Simulation summary

With LAK on r²SCAN geometries, we obtain for a Ga atom (bonded to 4 O; 3.70 Å from the defect) at an O vacancy (charge +2; the missing O was bonded to 1 In and 2 Zn; nearest metals In at 2.3 Å, Zn at 2.5 Å, Zn at 2.8 Å, Ga at 3.2 Å and Ga at 3.4 Å) in reduced-density amorphous InGaZnO₄ (ρ = 4.75 g cm⁻³) (remark: such values missed their lab check; a learned potential made the glass; the sign means little, as η is near 1) a ⁷¹Ga C_Q of 13.6 MHz.